Simulation summary

1. Pt8In15Fe in No. 216: PBEsol+DMFT maximum dynamically screened moment of a d shell in the paramagnetic state 2.758 μ_B, maximum instantaneous local moment of a d shell 2.901 μ_B
2. Ru3Co3Ni2Al4 in No. 10, (100) surface, 18.2-Å-thick slab: PBEsol+DMFT maximum dynamically screened moment of a d shell in the paramagnetic state 0.715 μ_B, maximum instantaneous local moment of a d shell 1.509 μ_B, quasiparticle mass enhancement factor m*/m_b 1.677
3. ScRhNi4 in No. 216, point defect Co_Ni, site fraction 1/16: PBEsol+DMFT maximum dynamically screened moment of a d shell in the paramagnetic state 0.903 μ_B, maximum instantaneous local moment of a d shell 1.623 μ_B
4. rhombohedral germanium monotelluride, point defect Fe_Ge, x_Fe = 6.25%: PBEsol+DMFT maximum dynamically screened moment of a d shell in the paramagnetic state 3.867 μ_B, maximum instantaneous local moment of a d shell 3.898 μ_B
5. Ti5In in No. 189, neutral point defect V_In, 36-atom simulation cell: PBEsol+DMFT maximum dynamically screened moment of a d shell in the paramagnetic state 0.218 μ_B, maximum instantaneous local moment of a d shell 1.698 μ_B
6. Ni2ZnSn3Pb in Cm: PBEsol+DMFT maximum dynamically screened moment of a d shell in the paramagnetic state 0.048 μ_B, maximum instantaneous local moment of a d shell 0.948 μ_B, quasiparticle mass enhancement factor m*/m_b 1.110
7. L12 VCo3, (111) surface, 6.0-Å-thick slab: PBEsol+DMFT maximum dynamically screened moment of a d shell in the paramagnetic state 0.444 μ_B, maximum instantaneous local moment of a d shell 1.960 μ_B, quasiparticle mass enhancement factor m*/m_b 1.680
8. Ba3MnSn2O9 in P-3m1, neutral Sn vacancy, 30-atom cell: PBEsol+DMFT maximum dynamically screened moment of a d shell in the paramagnetic state 3.000 μ_B, maximum instantaneous local moment of a d shell 3.211 μ_B
9. MoGeSi in No. 123: PBEsol+DMFT maximum dynamically screened moment of a d shell in the paramagnetic state 0.055 μ_B, maximum instantaneous local moment of a d shell 1.701 μ_B
10. ilmenite magnesium metatitanate, point defect Rh_Ti, site fraction 1/8: PBEsol+DMFT maximum dynamically screened moment of a d shell in the paramagnetic state 0.811 μ_B, maximum instantaneous local moment of a d shell 1.405 μ_B
11. HfFeRhIn in No. 216, neutral point defect Hf_Fe, 32-atom simulation cell: PBEsol+DMFT maximum dynamically screened moment of a d shell in the paramagnetic state 0.819 μ_B, maximum instantaneous local moment of a d shell 1.839 μ_B
12. CrIr4 in No. 87, (001) surface, 9.4-Å-thick slab: PBEsol+DMFT maximum dynamically screened moment of a d shell in the paramagnetic state 3.852 μ_B, maximum instantaneous local moment of a d shell 4.033 μ_B
13. CuAlF6 in No. 148, (11-20) surface, 4.8-Å-thick slab: PBEsol+DMFT maximum dynamically screened moment of a d shell in the paramagnetic state 1.813 μ_B, maximum instantaneous local moment of a d shell 1.855 μ_B
14. 1T-NbSe2 in P-3m1: PBEsol+DMFT maximum dynamically screened moment of a d shell in the paramagnetic state 0.170 μ_B, maximum instantaneous local moment of a d shell 1.708 μ_B
15. ordered MoS0.5Te1.5 in No. 25, neutral point defect V_Mo (site 2 of 4), 24-atom simulation cell: PBEsol+DMFT maximum dynamically screened moment of a d shell in the paramagnetic state 0.161 μ_B, maximum instantaneous local moment of a d shell 1.801 μ_B
16. Ti3SnC in Pm-3m: PBEsol+DMFT maximum dynamically screened moment of a d shell in the paramagnetic state 0.252 μ_B, maximum instantaneous local moment of a d shell 1.629 μ_B, quasiparticle mass enhancement factor m*/m_b 1.286
17. BaCo2N2 in No. 140: PBEsol+DMFT maximum dynamically screened moment of a d shell in the paramagnetic state 0.108 μ_B, maximum instantaneous local moment of a d shell 1.512 μ_B
18. Nb2ZnAl3 in No. 194, point defect Li_Zn, site fraction 1/6: PBEsol+DMFT maximum dynamically screened moment of a d shell in the paramagnetic state 0.105 μ_B, maximum instantaneous local moment of a d shell 1.744 μ_B
19. SrCaMnO4 in No. 107, neutral point defect Ca_Mn, 28-atom simulation cell: PBEsol+DMFT maximum dynamically screened moment of a d shell in the paramagnetic state 2.887 μ_B, maximum instantaneous local moment of a d shell 3.109 μ_B
20. Co5Ge in No. 65, neutral point defect O_i, 36-atom simulation cell: PBEsol+DMFT maximum dynamically screened moment of a d shell in the paramagnetic state 1.036 μ_B, maximum instantaneous local moment of a d shell 1.699 μ_B
21. ZrCoCu4 in No. 216, neutral point defect V_Co, 24-atom simulation cell: PBEsol+DMFT maximum dynamically screened moment of a d shell in the paramagnetic state 0.789 μ_B, maximum instantaneous local moment of a d shell 1.573 μ_B
22. Y2CrPt3Si4 in No. 115, neutral point defect Pt_Si (site 1 of 3), 30-atom simulation cell: PBEsol+DMFT maximum dynamically screened moment of a d shell in the paramagnetic state 2.833 μ_B, maximum instantaneous local moment of a d shell 3.238 μ_B
23. HfMoSn2Se8 in C2/m: PBEsol+DMFT (remark: not the ground state) maximum dynamically screened moment of a d shell in the paramagnetic state 1.298 μ_B, maximum instantaneous local moment of a d shell 2.147 μ_B, quasiparticle mass enhancement factor m*/m_b 1.931
24. paramontroseite VO2 in Pnma: PBEsol+DMFT maximum dynamically screened moment of a d shell in the paramagnetic state 0.694 μ_B, maximum instantaneous local moment of a d shell 1.586 μ_B